Simulation summary

Crystal, Space group, Method, Result
Y₃Ru₂Pd, "P4/mmm, No. 123", r²SCAN, energy of formation -0.55 eV per atom
Rb₂MgH₃F, "Immm, No. 71", r²SCAN, mean Bader basin volume (Rb) 27.5 Å³; mean Bader basin volume (Mg) 5.6 Å³; mean Bader basin volume (H) 14.9 Å³; mean Bader basin volume (F) 14.8 Å³